When Bi$_{4}$CaScY$_{2}$ [No. 10] is calculated with r²SCAN+rVV10, the first-neighbor distance r(Sc–Bi) is 3.06 Å, the first-neighbor distance r(Y–Bi) is 3.10 Å and the first-neighbor distance r(Ca–Bi) is 3.14 Å.

When β-Br$_{4}$Ge is calculated with r²SCAN+rVV10, the first-neighbor distance r(Ge–Br) is 2.28 Å.

We ran r2SCAN on FeSbTe [No. 10] and found that its first-neighbor distance r(Fe–Te) is 2.54 Å and its first-neighbor distance r(Fe–Sb) is 2.60 Å.

When AlCu$_{2}$Pd$_{3}$ [No. 65] is calculated with r2SCAN, the first-neighbor distance r(Pd–Al) is 2.54 Å and the first-neighbor distance r(Pd–Cu) is 2.58 Å.

When Ho4RhIn [F-43m] is calculated with r2SCAN, the first-neighbor distance r(Ho–Rh) is 2.79 Å, the minimum In–In interatomic distance is 3.17 Å and the first-neighbor distance r(Ho–In) is 3.21 Å.

We ran r2SCAN on AgBa$_{4}$CuO$_{6}$ [No. 63] and found that its first-neighbor distance r(Cu–O) is 1.84 Å, its first-neighbor distance r(Ag–O) is 2.10 Å and its first-neighbor distance r(Ba–O) is 2.59 Å.

When Ca$_{3}$EuI$_{2}$N$_{2}$ [No. 6] is calculated with r2SCAN, the first-neighbor distance r(Ca–N) is 2.50 Å, the first-neighbor distance r(Eu–N) is 2.55 Å and the first-neighbor distance r(Ca–I) is 3.25 Å.

When AgLa$_{4}$SeTe$_{2}$ [No. 10] is calculated with r²SCAN+rVV10, the first-neighbor distance r(La–Se) is 3.07 Å, the first-neighbor distance r(Ag–La) is 3.10 Å and the first-neighbor distance r(La–Te) is 3.21 Å.